- MgZr3N (Pmmm, orthorhombic): DFT-r2SCAN mean atoms-in-molecules (AIM) basin volume for Mg 9.9 Å3, mean atoms-in-molecules (AIM) basin volume for Zr 23.9 Å3, mean atoms-in-molecules (AIM) basin volume for N 14.1 Å3